Simulation summary

[HSE03] tetragonal Cs2CaCl2I2 [I4/mmm], (100) surface, slab thickness = 13.5 Å: calculated minimum direct band gap = 4.436 eV